DFT results

BeCd₂Te₃ (P3m1, #156) (+1.2% biaxial strain parallel to (0001)) was studied in SevenNet-0+D3(BJ) (machine-learned potential), where its cell volume per atom equals 30.2 A^3/atom.
Ti₃SnH (Pm3̄m, #221) was studied in r2SCAN+SOC, where its cell volume per atom equals 14.4 A^3/atom.
Within r2SCAN, NaLi₃Be₂S₄ (Cm, #8) is found to have a cell volume per atom of 15.8 A^3/atom.
Within PBEsol, TaNi₂Al (Immm, #71) is found to have a cell volume per atom of 13.0 A^3/atom.